| Crystal | System | Method | Remark | Result |
|---|---|---|---|---|
| an adatom of H on free-standing monolayer 1T-ZrS2 | - | HSE06 | depends on the cell's size; not checked against measurements | binding energy of the free neutral atom to the sheet (positive if bound) 1.39 eV |
| cubic diindium trioxide | rhodium atom occupying an indium lattice site (Rh_{In}), on the 8a site with 6 O neighbours at a mean 2.18 Å | DD-RSH-CAM | a further charge may be stable | lowest thermodynamically stable charge state 0.00 e |
| abstraction reaction TiBr4 + H → TiBr3 + HBr in the gas phase | - | transition-state theory with Eckart tunneling on CCSD(T)//ωB97X-D3(BJ) | not checked against measurements; its basis overbinds saddles with such heavy atoms, so the barrier is probably too low | log10 of the bimolecular rate constant in cm³/(molecule·s) at 100 °C (high-pressure limit) -12.4; log10 of the bimolecular rate constant in cm³/(molecule·s) at 200 °C (high-pressure limit) -11.8; log10 of the bimolecular rate constant in cm³/(molecule·s) at 300 °C (high-pressure limit) -11.4; log10 of the bimolecular rate constant in cm³/(molecule·s) at 400 °C (high-pressure limit) -11.1 |
| formation of cyclo[C(CH)CHCHCHCH]* and H* from cyclo[C(CH2)CHCHCHCH]* on the Ir(111) facet | - | r2SCAN+rVV10//rev-vdW-DF2 | not checked against measurements | reaction energy at infinite separation of the adsorbed species 0.54 eV |